Calculated properties

| Formula | Space group | Method | Formation energy [eV per atom] |
|---|---|---|---|
| ZnLiKTe2 | P3m1 | vdW-DF3-opt2 | -0.9 |